First-principles data

Formula & Case & Method & Remark & Result \\
\hline
amorphous HfO$_2$ with 6.7 OH/nm² & reaction O-H* + Hf(NEtMe)4 → O-Hf(NEtMe)3* + HNEtMe (Hf(NEtMe)4 = tetrakis(ethylmethylamido)hafnium) at a full inhibitor layer of ethanol (bound by EtOH + OH* → C2H5O* + H2O; 5.9 per nm²), 1.19 nm² cell, gas at 10 Pa & transition-state theory on ωB97M-V//r2SCAN+rVV10 & not checked against measurements; a lower path may exist; crowded by its periodic images; from a constrained structure, not a true saddle; one patch of a glass that a learned potential made; the final products' energy is unknown; with estimated vibrations & base-10 logarithm of the per-site net rate in s⁻¹ at 150 °C, assuming no competing reactions -54.8; base-10 logarithm of the per-site net rate in s⁻¹ at 250 °C, assuming no competing reactions -45.7; base-10 logarithm of the per-site net rate in s⁻¹ at 350 °C, assuming no competing reactions -39.5 \\
amorphous MoO3 with 4.1 OH per nm² (a model of molybdenum's native oxide) & reaction MoCl5 → MoCl4* + Cl* at a full inhibitor layer of (dimethylamino)trimethylsilane (bound by SiMe3(NMe2) + H* → SiC3H9* + C2H7N; 2.7 per nm²), 1.46 nm² cell, gas at 10 Pa & transition-state theory on rev-vdW-DF2//r2SCAN+rVV10 & not checked against measurements; a product has no bond to the surface, and might desorb; an electron may have moved between the precursor and the surface; from a constrained structure, not a true saddle; its electronic state is in doubt; may be too low, as electrons probably enter the slab's coarsely sampled conduction band; one patch of a glass that a learned potential made; the product can fall back, so it assumes a further step that takes 1 s; with estimated vibrations & base-10 logarithm of the per-site net rate in s⁻¹ at 250 °C, assuming no competing reactions -6.8; base-10 logarithm of the per-site net rate in s⁻¹ at 400 °C, assuming no competing reactions -8.3; base-10 logarithm of the per-site net rate in s⁻¹ at 550 °C, assuming no competing reactions -9.2 \\
methylated amorphous SiO2 (a model of SiOCH), with 2.8 Si-CH3 and 1.4 OH per nm², carrying the product of O-H* + Ru(EtCp)(NC4H4) → O-Ru(EtCp)* + pyrrole & reaction Ru(EtCp)* + H2 → RuH(EtCp)* + H* (with that H on an atom that held the fragment), 1.45 nm² cell, gas at 10 Pa & transition-state theory on rev-vdW-DF2//r2SCAN+rVV10 & not checked against measurements; one patch of a glass that a learned potential made; the product can fall back, so it assumes a further step that takes 1 s; the reference surface relaxed to a lower form; the slab may have a lower form & base-10 logarithm of the per-site net rate in s⁻¹ at 150 °C, assuming no competing reactions -17.6; base-10 logarithm of the per-site net rate in s⁻¹ at 250 °C, assuming no competing reactions -16.2; base-10 logarithm of the per-site net rate in s⁻¹ at 350 °C, assuming no competing reactions -15.3; base-10 logarithm of the per-site net rate in s⁻¹ at 450 °C, assuming no competing reactions -14.6 \\
bare molybdenum(110) & reaction C4H9S* + H2 → BuSH + H* at a full inhibitor layer of butanethiol (bound by BuSH → C4H9S* + ½ H2; 5.9 per nm²), 1.54 nm² cell, gas at 10 Pa & transition-state theory on r2SCAN+rVV10 & this method missed its lab check on layers' densities and losses; a higher saddle may lie on the way; an upper limit; the loss may only thin the layer & base-10 logarithm of the per-site net rate in s⁻¹ at 150 °C, assuming no competing reactions -13.7; base-10 logarithm of the per-site net rate in s⁻¹ at 250 °C, assuming no competing reactions -9.4; base-10 logarithm of the per-site net rate in s⁻¹ at 350 °C, assuming no competing reactions -6.6; base-10 logarithm of the per-site net rate in s⁻¹ at 450 °C, assuming no competing reactions -4.6 \\
Ge(100)-(2×1), with one H on each dimer atom & reaction Ge-H* + SiHCl3 → Ge-Cl* + SiH2Cl2, 1.28 nm² cell, gas at 10 Pa & transition-state theory on HSE06-D3(BJ)//r2SCAN+rVV10 & r2SCAN+rVV10 missed its lab check on sticking probabilities & base-10 logarithm of the per-site net rate in s⁻¹ at 150 °C, assuming no competing reactions -11.2; base-10 logarithm of the per-site net rate in s⁻¹ at 250 °C, assuming no competing reactions -9.0; base-10 logarithm of the per-site net rate in s⁻¹ at 350 °C, assuming no competing reactions -7.5; base-10 logarithm of the per-site net rate in s⁻¹ at 450 °C, assuming no competing reactions -6.3 \\
(NH$_2$ + H)/Si(100)-(2×1) (1 NH$_2$ and 1 H per dimer, all NH$_2$ on the same side of the row) & reaction N-H* + Ru(dmbd)(CO)3 → N-Ru(CO)3(dmbd·H)* (Ru(dmbd)(CO)3 = tricarbonyl(2,3-dimethylbutadiene)ruthenium), 1.18 nm² cell, gas at 10 Pa & transition-state theory on optB88-vdW//r2SCAN+rVV10 & r2SCAN+rVV10 missed its lab check on sticking probabilities; a lower path may exist; the product can fall back, so it assumes a further step that takes 1 s; with estimated vibrations & base-10 logarithm of the per-site net rate in s⁻¹ at 150 °C, assuming no competing reactions -18.5; base-10 logarithm of the per-site net rate in s⁻¹ at 250 °C, assuming no competing reactions -17.8; base-10 logarithm of the per-site net rate in s⁻¹ at 350 °C, assuming no competing reactions -17.3; base-10 logarithm of the per-site net rate in s⁻¹ at 450 °C, assuming no competing reactions -16.9 \\
Co native oxide surface model: wurtzite CoO(0001), 5.7 OH/nm², all bridging & reaction Ru(tmm)(CO)3 → Ru(tmm)(CO)2* + CO (Ru(tmm)(CO)3 = tricarbonyl(trimethylenemethane)ruthenium) at a full inhibitor layer of ethanol (bound by EtOH + OH* → C2H5O* + H2O; 5.7 per nm²), less one molecule per cell,, 1.40 nm² cell, gas at 10 Pa & transition-state theory on optB88-vdW//r2SCAN+rVV10 & not checked against measurements; from a constrained structure, not a true saddle; this method nearly closes the oxide's gap; with estimated vibrations & base-10 logarithm of the per-site net rate in s⁻¹ at 150 °C, assuming no competing reactions -24.4; base-10 logarithm of the per-site net rate in s⁻¹ at 250 °C, assuming no competing reactions -19.9; base-10 logarithm of the per-site net rate in s⁻¹ at 350 °C, assuming no competing reactions -16.8 \\
hydroxylated (0001) surface of hexagonal La$_2$O$_3$ with 10.0 OH groups per nm² & reaction Ru(tmm)(CO)3 → Ru(tmm)(CO)2* + CO (Ru(tmm)(CO)3 = tricarbonyl(trimethylenemethane)ruthenium), 1.20 nm² cell, gas at 10 Pa & transition-state theory on ωB97M-V//r2SCAN+rVV10 & r2SCAN+rVV10 missed its lab check on sticking probabilities; a lower path may exist; includes a rearrangement of the surface; other bonds change too; the slab has a lower form; the surface has many forms, and lower ones may exist; with estimated vibrations & base-10 logarithm of the per-site net rate in s⁻¹ at 150 °C, assuming no competing reactions -11.5; base-10 logarithm of the per-site net rate in s⁻¹ at 250 °C, assuming no competing reactions -9.6; base-10 logarithm of the per-site net rate in s⁻¹ at 350 °C, assuming no competing reactions -8.2; base-10 logarithm of the per-site net rate in s⁻¹ at 450 °C, assuming no competing reactions -7.2 \\